Computed values

r2SCAN+D3(BJ) run on VB2F8 (space group C2/m), O substituting for F (site 3 of 3), 6.25% O finished: lattice constant a = 9.396 Å, b-axis lattice constant = 6.010 Å, lattice constant c = 4.696 Å, average distance from the impurity site to its closest neighbour = 1.423 Å, relative change in volume per atom = -0.046 %
EAM (force field) run on Pd2PtAl (space group P4/mmm) finished: shear modulus (VRH average) = 54.36 GPa, isotropic Young's modulus in the Voigt–Reuss–Hill (VRH) scheme = 149.6 GPa, energy relative to the composition-weighted average of Pt3Al and Pd3Al in their Pm-3m forms = 30.47 meV per atom, ν (Hill average) = 0.376, longitudinal wave velocity of the polycrystalline aggregate = 4.754 km s⁻¹, transverse sound velocity vt of the polycrystalline aggregate = 2.118 km s⁻¹
WC run on In3Al2Sb5 (11-20) surface (space group R3m), 9.0 Å film finished: valence band maximum below the vacuum level = 4.62 eV
PET-OMAD-S (machine-learned potential) run on tellurium (space group Pm-3m), substitutional I, 1 in 64 finished: substitution energy = -0.16 eV
r2SCAN meta-GGA run on GeSi7 (space group Pmma), substitutional Ga on the Si site (site 4 of 5), 1 in 28 (remark: doubtful) finished: substitution energy = 0.58 eV
r2SCAN meta-GGA run on antiperovskite Mn4N (space group Pm-3m), Ag substituting for Mn (12-fold site), 1 in 32 finished: substitution energy = -0.53 eV
PET-OMat-S (machine-learned potential) run on Sc2PdCu2 (space group P4/mbm) (remark: without LO-TO splitting) finished: highest-frequency Γ mode without LO–TO splitting = 265 cm-1
r2SCAN meta-GGA run on BaAg2SiSe2Te2 (space group C2), substitutional Cl on the Se site, 1 in 8 (remark: doubtful) finished: substitution energy = 0.60 eV
r2SCAN meta-GGA run on Ir2Rh (001) surface (space group I4_1/amd), 22.9 Å film finished: mean nearest-neighbour distance = 2.671 Å, slab thickness d between the centres of the outermost atoms = 20.92 Å, shortest nearest-neighbor distance = 2.617 Å
GGA-PBEsol run on Ag3VSe4 (space group P-43m) (remark: doubtful: two programs disagree under PBEsol) finished: volume = 27.5 A^3/atom
DFT-LDA run on TiNiSnS3, substitutional Bi on the Sn site in a sheet, 1 in 6 (remark: doubtful: it includes the strain energy of another functional's geometry) finished: substitution energy = 0.41 eV
HSE06 hybrid DFT run on YScCS (11-20) surface (space group P6_3mc), 5.3 Å film finished: E_surf = 1.72 J/m²
r2SCAN-L run on NbRu2Al (space group Fm-3m), Ge substituting for Al, 1 in 8 (remark: doubtful: it includes the strain energy of another functional's geometry) finished: substitution energy = 1.30 eV
GGA-PBEsol run on IrPdSi (space group F-43m), neutral Ir-on-Si antisite, 48-atom cell, from the pure elements finished: formation energy E_f = 4.62 eV
GGA-PBEsol run on InGa5P6 (space group R3), neutral P self-interstitial, 24-atom cell, from the pure elements finished: formation energy E_f = 2.70 eV
rev-vdW-DF2 run on Hf2Ti2VN5 (space group R-3m) finished: electronic density of states near the Fermi level (within about 0.4 eV) = 0.497 states/eV per atom
r2SCAN+D3(BJ) run on Nb7S12 (space group C2/m), isolated sheet, 1 layer finished: mean nearest-neighbour distance = 2.463 Å, out-of-plane distance between the outermost atoms = 9.321 Å, lattice constant a = 5.753 Å
HSE06 hybrid DFT run on PtZn3 (100) surface (space group I4/mmm), 9.5 Å film (remark: doubtful) finished: electronic density of states near the Fermi level (within about 0.2 eV) = 0.198 states/eV per atom
r2SCAN meta-GGA run on Sc12ZnIn3 (space group P4/mmm) finished: lattice constant a = 4.497 Å, lattice constant c = 17.93 Å
r2SCAN+D3(BJ)-ATM run on Cu2HgGeS3Se (space group Cm), Ga substituting for Hg, 1 in 4 finished: calculated E_LUMO − E_HOMO = 0.000 eV
r2SCAN meta-GGA run on δ-tungsten mononitride, substitutional Cr on the W site, 1 in 18 finished: electronic density of states near the Fermi level (within about 0.4 eV) = 0.480 states/eV per atom, spin polarization around the Fermi energy = 0.58 %
GGA-PBEsol run on Co13Ni3 (space group Amm2), neutral missing Co atom (site 4 of 7), 32-atom cell, Ni-rich finished: formation energy E_f = 2.07 eV
DFT-LDA run on Mn5Ir (10-10) surface (space group P-62m), 7.6 Å film finished: work function φ = 4.23 eV
HSE06 hybrid DFT run on La2AuGe (110) surface (space group Fm-3m), 5.3 Å film finished: calculated band gap = 0.00 eV